DFT results

crystal  space group  experiment  theory  result
YAgSe₂  No. 156  -  r²SCAN  calculated least direct gap 2.20 eV
SrPtIn3  I4mm  -  r²SCAN  bulk modulus 62 GPa
iron diarsenide  No. 140  FeAs2 (loellingite, Pnnm): density 7.4 g/cm³  r²SCAN  density 7.16 g/cm³; energy above competing phases 288 meV/atom; cohesive energy 3.31 eV/atom; states at Fermi level 0.43 per eV per atom
Hg₃CdTe₄  No. 215  -  r2SCAN+rVV10  energy of formation -0.25 eV/atom
Sr₂SbBr  No. 166  -  r2SCAN+rVV10  net moment 0.00 μB/atom
NaAgCdS₂  No. 156  -  r²SCAN  volume 21.8 Å³/atom
TlLaSe₂  No. 166  -  r2SCAN+rVV10  density 6.55 g/cm³; energy above competing phases -7 meV/atom; cohesive energy 4.63 eV/atom
ErNiH₃  No. 221  -  r2SCAN, harmonic  ratio of the lowest phonon gap's upper edge to its lower (1 if there is no gap) by r2SCAN 2.55; top of the phonon spectrum by r2SCAN 1401 cm⁻¹; lowest optical phonon at Γ (negative if imaginary) by r2SCAN 96 cm⁻¹; mean frequency of H's phonons by r2SCAN 882 cm⁻¹
HfNBr  Pmmn  -  HSE06  calculated band gap 3.23 eV
LiCdSb  F-43m  -  HSE06+D3  calculated band gap 1.30 eV
NaLuO₂  No. 166  -  r²SCAN  net moment 0.00 μB/atom
KGaGe  No. 194  -  r2SCAN+rVV10  static permittivity 19.9
BaPtAl₃  No. 107  -  r²SCAN  density 6.19 g/cm³; energy above competing phases 99 meV/atom; cohesive energy 4.35 eV/atom; states at Fermi level 0.48 per eV per atom
AgZn3  P63/mmc  Ag0.25Zn0.75 (alloy, P63/mmc): band gap 0 eV (a metal, no gap)  r²SCAN  calculated band gap 0.00 eV
BaAgP  P63/mmc  -  r²SCAN  density 5.84 g/cm³; energy above competing phases -64 meV/atom; cohesive energy 3.65 eV/atom
Sr₂BiBr  No. 166  -  r2SCAN+rVV10  calculated band gap 0.94 eV